Simulation summary

According to optB88-vdW+U, a neutral chlorine-site vacancy (next to 5 Li) in Li5CrCl8 (Cmmm, no. 65) (supercell of 28 atoms) has a total spin moment per cell of 7 μB and a largest local magnetic moment (spin contribution) of 3.511 μB.
At the HSE06 hybrid DFT level, oxygen incorporated on the carbon sublattice in Si3C (P-6m2, no. 187) (1 out of 8) shows a substitution energy E_sub of -1.54 eV.
At the PET-OMAD-S (machine-learned potential) level, Zn2CdHgAs8 (C222, no. 21) shows a max. Γ phonon freq. (computed cell) of 251.0 cm-1 and an energy relative to the composition-weighted average of ZnCdAs4 and ZnHgAs4 in their F222 forms of 0.313 meV per atom.
According to PET-OMAD-S (machine-learned potential), arsenic incorporated on the sulfur sublattice (site 2 of 7) in TiSn3S7Te (P3m1, no. 156) (1 out of 21) (remark: doubtful: it includes the strain energy of another functional's geometry) has a substitution energy E_sub of 1.80 eV.
According to GGA-PBEsol, a slab cut parallel to the (100) plane of MgPt2In (thickness ≈ 8 Å, indexed as {110} in the underlying tetragonal cell, Cd substituted for the outermost In) has a workfunction of 4.30 eV.
According to PET-OMat-S (machine-learned potential), Zr4AuGa (P4/mcc, no. 124) has a Hill-averaged shear modulus GH of 20.39 GPa, a Young's modulus (Voigt–Reuss–Hill average) of 57.38 GPa, a C11 of 132.8 GPa, a C12 of 88.02 GPa, a C13 of 88.49 GPa and a C33 of 133.3 GPa.
At the GGA-PBEsol level, Zr3Ga5 (Cmcm, no. 63) shows an electronic DOS in a window of about ±0.4 eV centered on the Fermi energy of 0.374 states/eV per atom.
At the r²SCAN+D3(BJ)-ATM level, Sb substituting for S (site 1 of 6) in WVS3Se (P3m1) (1 in 18) shows an electronic DOS in a window of about ±0.4 eV centered on the Fermi energy of 0.297 states/eV per atom, a spin polarization around the Fermi energy of -35.43 %, a total spin moment per cell of 6.576 μB and a largest local magnetic moment (spin contribution) of 0.989 μB.
At the HSE06 hybrid DFT level, antimony incorporated on the osmium sublattice in RuOsTe4 (P2/m, no. 10) (1 out of 4) shows a calculated energy gap between occupied and unoccupied states of 0.000 eV.
At the r2SCAN meta-GGA level, the high-pressure orthorhombic iron tetraphosphide (010) surface (thickness t = 10.1 Å) shows an average nearest-neighbor distance ⟨dNN⟩ of 2.148 Å, a separation of the film's two opposite outermost atomic planes of 8.856 Å and a shortest interatomic contact of 2.063 Å.
At the MS1 level, Zr2Ru3NiGe3 (Amm2, no. 38) shows an electronic DOS in a window of about ±0.4 eV centered on the Fermi energy of 0.622 states/eV per atom.
At the HSE06 hybrid DFT level, neutral antisite magnesium on the calcium sublattice (site 2 of 2) in Ca4MgSe5 (R-3m, no. 166) (supercell of 30 atoms) shows a calculated largest Eg near the Fermi energy of 3.097 eV and a calculated energy gap between occupied and unoccupied states of 3.097 eV.
At the PET-OMAD-S+D3(BJ) (machine-learned potential) level, Cd6S4TeSe (C2) shows a B0 of 76 GPa.
According to r2SCAN meta-GGA, the ordered CoSn0.5Ge0.5 (001) surface (P2_1/c, no. 14) (thickness t = 8.1 Å) has an electronic DOS in a window of about ±0.2 eV centered on the Fermi energy of 0.975 states/eV per atom.
According to GGA-PBEsol, Ag2CuAl2 (R3m, no. 160) has an electronic DOS in a window of about ±0.2 eV centered on the Fermi energy of 0.235 states/eV per atom, a Hill-averaged shear modulus GH of 44.74 GPa, a Young's modulus (Voigt–Reuss–Hill average) of 118.5 GPa, a C11 of 169.3 GPa, a C12 of 82.48 GPa and a C13 of 77.12 GPa.
According to HSE06 hybrid DFT, Mg4WTe3O16 (C2, no. 5) has a calculated bandgap of 4.29 eV.